- amorphous indium zinc oxide with an atomic In:Zn ratio of 1:3, Zn atom (with a share of the trapped electrons; neighbours O at 2.06 and 2.08 Å; H at 1.60 Å; nearest metal Zn at 2.61 Å; 1.48 Å from the defect) at an O vacancy with one H 2.5 Å away (charge -1; as H on metal; the missing O was bonded to 1 In and 3 Zn; the metals nearest to the vacant site are Zn at 1.5 Å, Zn at 1.7 Å, In at 2.1 Å, Zn at 2.1 Å and Zn at 3.1 Å): LAK ΔSCF on r2SCAN geometries (remark: not checked against measurements; a learned potential made the glass; it may ionize in a larger cell; metals trap two of the electrons, and in HSE06 such forms are almost never as stable as charge +1; without the cell's charged background, about 0.2 eV higher per unit of positive charge) core-level Zn 2p binding-energy shift (relative to its element's mean in the defect-free film) 0.08 eV
- amorphous gallium zinc oxide with an atomic Ga:Zn ratio of 1:2, Zn atom (with a share of the trapped electrons; neighbours O at 1.94, 2.00 and 2.09 Å; nearest metal Ga at 2.40 Å; 4.02 Å from the defect) at interstitial H (charge -1; as a hydroxyl; nearest metals Zn at 2.2 Å, Zn at 2.4 Å, Zn at 2.5 Å, Zn at 2.6 Å and Zn at 2.7 Å): LAK ΔSCF on r2SCAN geometries (remark: not checked against measurements; a learned potential made the glass; metals trap two of the electrons, and in HSE06 such forms are almost never as stable as charge +1; includes a lasting rearrangement of the glass; without the cell's charged background, about 0.2 eV higher per unit of positive charge) core-level Zn 2p binding-energy shift (relative to its element's mean in the defect-free film) -0.49 eV
- amorphous indium zinc oxide with an atomic In:Zn ratio of 1:5, Zn atom (with a share of the trapped electrons; neighbours O at 1.94, 1.97 and 2.01 Å; nearest metal In at 2.50 Å; 3.86 Å from the defect) at interstitial H (charge -1; as a hydroxyl; nearest metals Zn at 2.5 Å, Zn at 2.6 Å, Zn at 2.6 Å, Zn at 2.7 Å and In at 2.7 Å): HSE06 ΔSCF on r2SCAN geometries (remark: not checked against measurements; a learned potential made the glass; it may ionize in a larger cell; metals trap two of the electrons, and in HSE06 such forms are almost never as stable as charge +1; includes a lasting rearrangement of the glass; without the cell's charged background, about 0.2 eV higher per unit of positive charge) core-level Zn 2p binding-energy shift (relative to its element's mean in the defect-free film) -0.20 eV
- a-In–Ga–Zn–O with cation ratio In:Ga:Zn = 1:1:2, Zn atom (neighbours O at 1.97, 1.99 and 2.01 Å; H at 1.70 Å; nearest metal Zn at 2.60 Å; 1.7 Å from the defect) at an O vacancy with one H 4.8 Å away (charge -1; as H on metal; the missing O was bonded to 1 In and 2 Zn; the metals nearest to the vacant site are In at 1.4 Å, Zn at 2.0 Å, Zn at 2.5 Å, Zn at 3.1 Å and Zn at 3.3 Å): r2SCAN ΔSCF (remark: not checked against measurements; a learned potential made the glass; metals trap two of the electrons, and in HSE06 such forms are almost never as stable as charge +1; without the cell's charged background, about 0.2 eV higher per unit of positive charge) core-level Zn 2p binding-energy shift (relative to its element's mean in the defect-free film) -0.01 eV
- non-crystalline InGaZnO$_{4}$, Zn atom (with a share of the trapped electrons; neighbours O at 2.08, 2.08, 2.08 and 2.30 Å; nearest metal Zn at 2.53 Å; 1.79 Å from the defect) at an O vacancy with one H 3.5 Å away (charge -1; as H on metal; the missing O was bonded to 3 In and 1 Zn; the metals nearest to the vacant site are Zn at 1.5 Å, Zn at 1.7 Å, Zn at 1.8 Å, Zn at 2.4 Å and Zn at 3.2 Å): r2SCAN ΔSCF (remark: not checked against measurements; a learned potential made the glass; metals trap two of the electrons, and in HSE06 such forms are almost never as stable as charge +1; includes a lasting rearrangement of the glass; without the cell's charged background, about 0.2 eV higher per unit of positive charge) core-level Zn 2p binding-energy shift (relative to its element's mean in the defect-free film) -0.03 eV
- amorphous gallium zinc oxide with an atomic Ga:Zn ratio of 1:5, Zn atom (neighbours O at 1.96, 1.96 and 2.05 Å; H at 1.68 Å; nearest metal Zn at 2.61 Å; 1.68 Å from the defect) at an O vacancy holding one H (charge -1; as H on metal; the missing O was bonded to 4 Zn; nearest metals Zn at 1.6 Å, Zn at 1.7 Å, Zn at 1.7 Å, Zn at 2.2 Å and Zn at 3.5 Å): r2SCAN ΔSCF (remark: not checked against measurements; a learned potential made the glass; metals trap two of the electrons, and in HSE06 such forms are almost never as stable as charge +1; without the cell's charged background, about 0.2 eV higher per unit of positive charge) core-level Zn 2p binding-energy shift (relative to its element's mean in the defect-free film) 0.35 eV
- a-In–Ga–Zn–O with cation ratio In:Ga:Zn = 3:1:1, Zn atom (neighbours O at 1.89, 1.95 and 1.99 Å; H at 1.76 Å; nearest metal Zn at 2.77 Å; 1.76 Å from the defect) at an O vacancy with one H 3.6 Å away (charge -1; as H on metal; the missing O was bonded to 2 In and 1 Zn; the metals nearest to the vacant site are In at 1.6 Å, In at 2.1 Å, In at 2.2 Å, Zn at 2.6 Å and Zn at 3.1 Å): HSE06 ΔSCF on r2SCAN geometries (remark: not checked against measurements; a learned potential made the glass; it may ionize in a larger cell; metals trap two of the electrons, and in HSE06 such forms are almost never as stable as charge +1; without the cell's charged background, about 0.2 eV higher per unit of positive charge) core-level Zn 2p binding-energy shift (relative to its element's mean in the defect-free film) 0.90 eV
- a-In–Ga–Zn–O with cation ratio In:Ga:Zn = 2:1:3, Zn atom (neighbours O at 1.99, 2.01 and 2.07 Å; H at 1.66 Å; nearest metal Zn at 2.88 Å; 1.66 Å from the defect) at interstitial H (charge -1; as H on metal; nearest metals Zn at 1.7 Å, Zn at 1.7 Å, Zn at 2.6 Å, Zn at 2.7 Å and Zn at 3.0 Å): r2SCAN ΔSCF (remark: not checked against measurements; a learned potential made the glass; usually not the lowest form at this charge; includes a lasting rearrangement of the glass; without the cell's charged background, about 0.2 eV higher per unit of positive charge) core-level Zn 2p binding-energy shift (relative to its element's mean in the defect-free film) 0.16 eV
- a-In–Ga–Zn–O with cation ratio In:Ga:Zn = 2:3:1, Zn atom (neighbours O at 1.88, 1.97, 2.05, 2.08 and 2.50 Å; nearest metal In at 2.91 Å), melt-quench model no. 4, without defects: r2SCAN ΔSCF (remark: not checked against measurements; a learned potential made the glass) core-level Zn 2p binding-energy shift (relative to its element's mean in the defect-free film) 0.20 eV
- amorphous gallium zinc oxide with an atomic Ga:Zn ratio of 1:1, Zn atom (neighbours O at 1.88, 1.93, 1.99 and 2.07 Å; nearest metal Zn at 2.63 Å), melt-quench model no. 3, without defects: HSE06 ΔSCF on r2SCAN geometries (remark: not checked against measurements; a learned potential made the glass) core-level Zn 2p binding-energy shift (relative to its element's mean in the defect-free film) 0.01 eV
- all-amorphous Al$_{2}$O$_{3}$-on-InGaZn$_{4}$O$_{7}$ stack, Zn atom (bonded to 4 O at 1.88 to 2.13 Å; 3.4 Å from the defect's centre; 4.0 Å into the amorphous InGaZn4O7 from the interface) at N on O's site with added H (charge +5; spin moment 1 μB; 6.7 Å into the amorphous InGaZn4O7 from the interface) in a stack: r2SCAN ΔSCF on HSE06 geometries (remark: atoms' shifts narrowly missed their lab check; one small model of the interface; the mean of any spin-split line; includes a wider rearrangement of the stack; an unsure alignment; atoms move off their sites) core-level Zn 2p binding-energy shift (relative to the same atom without the defect) 1.48 eV
- amorphous indium zinc oxide with an atomic In:Zn ratio of 1:2, Zn atom (with a share of the trapped electrons; neighbours O at 1.87, 1.89 and 1.89 Å; nearest metal Zn at 2.91 Å; 2.4 Å from the defect) at an O vacancy (charge 0; the missing O was bonded to 2 In and 2 Zn; nearest metals In at 1.5 Å, Zn at 1.9 Å, Zn at 2.4 Å, In at 2.5 Å and Zn at 2.9 Å): HSE06 ΔSCF on r2SCAN geometries (remark: not checked against measurements; a learned potential made the glass; includes a lasting rearrangement of the glass) core-level Zn 2p binding-energy shift (relative to its element's mean in the defect-free film) 0.19 eV